First-principles data

We ran r2SCAN with HSE06's shift on melt-quenched amorphous 69.3HfO2·25.5Al2O3·5.2Nb2O5 (remark: a learned potential made the glass) and found that its theoretical Tauc bandgap Eg is 4.568 eV and its real part of the refractive index at 633 nm is 1.971.
When melt-quenched amorphous Ge42Te19Se39 is calculated with r2SCAN with HSE06's shift (remark: a learned potential made the glass; this method failed a lab check: Tauc gap, between like materials), the theoretical Tauc bandgap Eg is 0.799 eV.
We ran r2SCAN with HSE06's shift on melt-quenched amorphous 63.2TiO2·33.2HfO2·3.6Al2O3 (remark: a learned potential made the glass) and found that its theoretical Tauc bandgap Eg is 4.135 eV and its real part of the refractive index at 633 nm is 2.270.
When amorphous Ge21Te52Se27 is calculated with r2SCAN with HSE06's shift (remark: a learned potential made the glass; this method failed a lab check: Tauc gap, between like materials), the theoretical Tauc bandgap Eg is 0.762 eV.